First-principles data

| compound | symmetry | case | functional | remark | diffusion barrier along [001] without ZPE correction [eV] | Em along [001] (incl. r2SCAN ZPE) [eV] |
|---|---|---|---|---|---|---|
| Ta4N5 | I4/m | fluorine diffusing interstitially, along the migration path, F displaces a host N atom and occupies its site | RPBE on rescaled r2SCAN geometries | not checked against measurements; one hop wasn't confirmed by a DFT saddle, so a barrier may be higher | 2.53 | 2.51 |
| Ti2N | P4_2/mnm | chlorine diffusing interstitially, stable configuration: substitutional Cl on the N sublattice plus the ejected N atom | PBEsol on rescaled r2SCAN geometries | not checked against measurements; the lowest interstitial has a host atom off its site, which may take a high barrier to reach; in the undisturbed crystal it would dissolve less, bind to vacancies more strongly and perhaps move faster; reaching this path from the most stable site may cost more | 0.35 | 0.33 |